First-principles data

## triclinic Mg2 Mn1 N3 [No. 2], uniaxially strained by -3% along [001], zero transverse strain
DFT (PBEsol) results
maximum spin magnetic moment on a single atom: 0.898 μ_B
strain energy E_s: 8.273 meV/atom
longitudinal stress in uniaxial tension (+) or compression (−): -7.458 GPa

## hexagonal La3 Mg3 Pd1 Pt2 [No. 189]
hybrid DFT (HSE06) results
remark: doubtful: it includes the strain energy of another functional's geometry
formation energy per atom: -0.93 eV atom⁻¹

## trigonal Co3 Ni1 Pt2 [No. 156], using the Ru3Pt2Ni cell parameters
DFT (LDA) results
magnetization M: 1.10 Bohr magnetons per atom

## DyIrAl2 [Cmcm], on the lattice of DyNiAl2
DFT (r2SCAN) results
magnetization M: 1.33 Bohr magnetons per atom